Calculated properties

According to harmonic transition-state theory on optB88-vdW//rev-vdW-DF2, adsorbed CuCl splitting into Cu* and Cl* on the Al-terminated θ-CuAl2 (001) facet precovered with 5.5 Cu per nm² (simulation cell of 1.46 nm² in the surface plane) (remark: the same calculation in rev-vdW-DF2 missed its lab check on clean surfaces' barriers; the surface itself rearranges; an adsorbed state may be short-lived; the layer has a lower arrangement that the search missed; the layer rearranges into a lower form than its reference; a lower path, on which other bonds change too, may exist) has a log10 of the backward rate constant in site⁻¹ s⁻¹ at 300 °C and unit coverages of 5.2.

At the harmonic transition-state theory on RPBE//rev-vdW-DF2 level, HCOOH* → COOH* + H* on acac-precovered Ru(0001) (2.5 acac/nm²) (1.59 nm² cell, acac: acetylacetonate) (remark: the saddle is mainly another motion than the bond's breaking) shows a log10 of the backward rate constant in site⁻¹ s⁻¹ at 300 °C and unit coverages of -1.8.